[ωB97M-V//ωB97X-D3(BJ)] gas-phase dissociation InMe2(NHMe) → InMe2 + NHMe (remark: not checked against measurements): bond dissociation energy at 0 K = 2.94 eV